First-principles data

Task: estimate the r2SCAN result for Zr3VC3N (R3m).
Answer: V/N 12 A^3/atom